DFT results

| Formula | Case | Functional | Remark | Core-level Co 2p3/2 binding-energy shift (relative to the substrate's own line) [eV] |
|---|---|---|---|---|
| pristine Co(0001) | surface Co atom (bonded to H and 9 Co, and to N of the adsorbate; 0.2 Å above the adsorbate-free surface's top heavy atom) beside the adsorbed product of the step NH3 → NH2* + H* (NH3 dissociates at a bond to H), 1.19 nm⁻² coverage | PBEsol ΔSCF on r²SCAN+rVV10 geometries | the product may have lower forms; about the mean of a spin-split line | -0.09 |